Computed values

[HSE06 on r²SCAN geometries] a-InGaZnO4 (low density, 5.53 g/cc), O atom (neighbours Zn at 1.83 Å (which has 3 O), Ga at 1.84 Å (4 O), In at 2.15 Å (6 O); 3.07 Å from the defect) at an O vacancy (charge +2; the missing O was bonded to 1 Ga and 3 Zn; nearest metals Ga at 2.3 Å, Zn at 2.6 Å, Zn at 3.1 Å, Zn at 3.5 Å and Ga at 3.6 Å) (remark: such values missed their lab check; a learned potential made the glass): oxygen-17 quadrupolar coupling C_Q = 3.93 MHz, η (EFG) = 0.61